Computed values

We ran r²SCAN+U shifted to the HSE06 gap on monoclinic Nb2FeCa2O8 (space group C2/c) and found that its absorption threshold for vertical transitions at α = 1 μm⁻¹ is 2.93 eV, its calculated onset–gap separation (E_onset − E_gap) is 0.09 eV, its absorption threshold for vertical transitions at α = 10 μm⁻¹ is 4.76 eV, its direct contribution to the absorption coefficient at 589 nm is 0.00 per μm and its maximum theoretical PV efficiency for a 0.5-micrometer-thick absorber (direct absorption only) is 4.6 %.
When triclinic C20H20Cl2MnN4O2 (space group P-1) is calculated with r²SCAN+rVV10 shifted to the HSE06 gap, the absorption threshold for vertical transitions at α = 1 μm⁻¹ is 2.77 eV, the calculated onset–gap separation (E_onset − E_gap) is 0.02 eV, the absorption threshold for vertical transitions at α = 10 μm⁻¹ is 4.78 eV, the direct contribution to the absorption coefficient at 589 nm is 0.00 per μm and the maximum theoretical PV efficiency for a 0.5-micrometer-thick absorber (direct absorption only) is 2.7 %.
When adamite (Zn2AsO5H) is calculated with r²SCAN shifted to the HSE06 gap, the absorption threshold for vertical transitions at α = 1 μm⁻¹ is 4.97 eV, the calculated onset–gap separation (E_onset − E_gap) is 0.80 eV, the absorption threshold for vertical transitions at α = 10 μm⁻¹ is 5.85 eV, the direct contribution to the absorption coefficient at 589 nm is 0.00 per μm and the maximum theoretical PV efficiency for a 0.5-micrometer-thick absorber (direct absorption only) is 0.0 %.
We ran r²SCAN+U shifted to the HSE06 gap on monoclinic FeLi4Si2O7 (space group Cc) and found that its absorption threshold for vertical transitions at α = 1 μm⁻¹ is 4.22 eV, its calculated onset–gap separation (E_onset − E_gap) is 0.34 eV, its absorption threshold for vertical transitions at α = 10 μm⁻¹ is 6.69 eV, its direct contribution to the absorption coefficient at 589 nm is 0.00 per μm and its maximum theoretical PV efficiency for a 0.5-micrometer-thick absorber (direct absorption only) is 0.0 %.
We ran r²SCAN+U shifted to the HSE06 gap on monoclinic PbNi3P4O14 (space group P2_1/c) and found that its absorption threshold for vertical transitions at α = 1 μm⁻¹ is 5.63 eV, its calculated onset–gap separation (E_onset − E_gap) is 0.20 eV, its absorption threshold for vertical transitions at α = 10 μm⁻¹ is 6.50 eV, its direct contribution to the absorption coefficient at 589 nm is 0.00 per μm and its maximum theoretical PV efficiency for a 0.5-micrometer-thick absorber (direct absorption only) is 0.0 %.
When monoclinic C15H16INO3 (space group P2_1) is calculated with r²SCAN+rVV10 shifted to the HSE06 gap, the absorption threshold for vertical transitions at α = 1 μm⁻¹ is 5.00 eV, the calculated onset–gap separation (E_onset − E_gap) is 0.03 eV, the absorption threshold for vertical transitions at α = 10 μm⁻¹ is 5.18 eV, the direct contribution to the absorption coefficient at 589 nm is 0.00 per μm and the maximum theoretical PV efficiency for a 0.5-micrometer-thick absorber (direct absorption only) is 0.0 %.
We ran r²SCAN shifted to the HSE06 gap on ZnSiN2 (space group I-42d) and found that its absorption threshold for vertical transitions at α = 1 μm⁻¹ is 4.86 eV, its calculated onset–gap separation (E_onset − E_gap) is 0.27 eV, its absorption threshold for vertical transitions at α = 10 μm⁻¹ is 5.84 eV, its direct contribution to the absorption coefficient at 589 nm is 0.00 per μm and its maximum theoretical PV efficiency for a 0.5-micrometer-thick absorber (direct absorption only) is 0.0 %.
We ran r²SCAN+rVV10 shifted to the HSE06 gap on triclinic C18H28N2O2 (space group P-1) and found that its absorption threshold for vertical transitions at α = 1 μm⁻¹ is 4.42 eV, its calculated onset–gap separation (E_onset − E_gap) is 0.18 eV, its absorption threshold for vertical transitions at α = 10 μm⁻¹ is 4.44 eV, its direct contribution to the absorption coefficient at 589 nm is 0.00 per μm and its maximum theoretical PV efficiency for a 0.5-micrometer-thick absorber (direct absorption only) is 0.0 %.
When triclinic CaAsO3 (space group P1) is calculated with r²SCAN shifted to the HSE06 gap, the absorption threshold for vertical transitions at α = 1 μm⁻¹ is 4.30 eV, the calculated onset–gap separation (E_onset − E_gap) is 0.04 eV, the absorption threshold for vertical transitions at α = 10 μm⁻¹ is 4.39 eV, the direct contribution to the absorption coefficient at 589 nm is 0.00 per μm and the maximum theoretical PV efficiency for a 0.5-micrometer-thick absorber (direct absorption only) is 0.0 %.
When orthorhombic ZnSeO4 (zinc selenate) (space group Cmcm) is calculated with r²SCAN shifted to the HSE06 gap, the absorption threshold for vertical transitions at α = 1 μm⁻¹ is 4.96 eV, the calculated onset–gap separation (E_onset − E_gap) is 0.72 eV, the absorption threshold for vertical transitions at α = 10 μm⁻¹ is 5.78 eV, the direct contribution to the absorption coefficient at 589 nm is 0.00 per μm and the maximum theoretical PV efficiency for a 0.5-micrometer-thick absorber (direct absorption only) is 0.0 %.
We ran r²SCAN+U shifted to the HSE06 gap on trigonal AlFeTeO6 (space group P-31c) and found that its absorption threshold for vertical transitions at α = 1 μm⁻¹ is 3.59 eV, its calculated onset–gap separation (E_onset − E_gap) is 0.12 eV, its absorption threshold for vertical transitions at α = 10 μm⁻¹ is 3.73 eV, its direct contribution to the absorption coefficient at 589 nm is 0.00 per μm and its maximum theoretical PV efficiency for a 0.5-micrometer-thick absorber (direct absorption only) is 1.0 %.
When Nb2MoO8 (space group P1) is calculated with r²SCAN shifted to the HSE06 gap, the absorption threshold for vertical transitions at α = 1 μm⁻¹ is 4.14 eV, the calculated onset–gap separation (E_onset − E_gap) is 0.85 eV, the absorption threshold for vertical transitions at α = 10 μm⁻¹ is 4.57 eV, the direct contribution to the absorption coefficient at 589 nm is 0.00 per μm and the maximum theoretical PV efficiency for a 0.5-micrometer-thick absorber (direct absorption only) is 0.0 %.
We ran r²SCAN shifted to the HSE06 gap on trigonal TaBaAsO6 (space group P312) and found that its absorption threshold for vertical transitions at α = 1 μm⁻¹ is 5.02 eV, its calculated onset–gap separation (E_onset − E_gap) is 0.91 eV, its absorption threshold for vertical transitions at α = 10 μm⁻¹ is 5.50 eV, its direct contribution to the absorption coefficient at 589 nm is 0.00 per μm and its maximum theoretical PV efficiency for a 0.5-micrometer-thick absorber (direct absorption only) is 0.0 %.
We ran r²SCAN shifted to the HSE06 gap on tetragonal SrLi2SiS4 (space group I-42m) and found that its absorption threshold for vertical transitions at α = 1 μm⁻¹ is 4.86 eV, its calculated onset–gap separation (E_onset − E_gap) is 1.08 eV, its absorption threshold for vertical transitions at α = 10 μm⁻¹ is 5.11 eV, its direct contribution to the absorption coefficient at 589 nm is 0.00 per μm and its maximum theoretical PV efficiency for a 0.5-micrometer-thick absorber (direct absorption only) is 0.0 %.
We ran r²SCAN+rVV10 shifted to the HSE06 gap on monoclinic C2H12GaN2O11P3 (space group Cc) and found that its absorption threshold for vertical transitions at α = 1 μm⁻¹ is 7.70 eV, its calculated onset–gap separation (E_onset − E_gap) is 0.70 eV, its absorption threshold for vertical transitions at α = 10 μm⁻¹ is 8.76 eV, its direct contribution to the absorption coefficient at 589 nm is 0.00 per μm and its maximum theoretical PV efficiency for a 0.5-micrometer-thick absorber (direct absorption only) is 0.0 %.
When rhombohedral PuLa3Rb3O8 (space group R-3m) is calculated with r²SCAN shifted to the HSE06 gap, the absorption threshold for vertical transitions at α = 1 μm⁻¹ is 3.41 eV, the calculated onset–gap separation (E_onset − E_gap) is 0.29 eV, the absorption threshold for vertical transitions at α = 10 μm⁻¹ is 5.50 eV, the direct contribution to the absorption coefficient at 589 nm is 0.00 per μm and the maximum theoretical PV efficiency for a 0.5-micrometer-thick absorber (direct absorption only) is 1.0 %.